formula	space group	theory	total DOS at the Fermi energy calculated with SOC [per eV per atom]
NiPt₅Bi	P4/mmm	r²SCAN	0.68
YbMgNi₄	F-43m	r²SCAN	1.51
Ca₂HgPb	Fm-3m	r²SCAN	0.04
Ba₅AuAs	P2₁/m	r2SCAN+rVV10	0.57